Simulation summary

a short-circuited metal-ferroelectric-metal capacitor of P4mm BaTiO$_3$(001) with SrO-terminated SrRuO$_3$(001) as the metal (17 cation planes thick, ending in TiO2, cubic perovskite SrRuO3 strained to fit the film, abrupt single-domain model, with Hf in place of all the outermost cations at its top interface, polarized toward the top interface, at the interface that the polarization points away from) was studied in r2SCAN+rVV10 (remark: not checked against measurements), where its areal density of contacts from the film's Ti to the electrode's O equals 6.4 per nm², its shortest length of contacts from the film's Ti to the electrode's O equals 1.99 Å, its mean length of contacts from the film's Ti to the electrode's O equals 1.99 Å, its areal density of contacts from the film's O to the electrode's Sr equals 25.4 per nm², its shortest length of contacts from the film's O to the electrode's Sr equals 2.69 Å and its mean length of contacts from the film's O to the electrode's Sr equals 2.69 Å.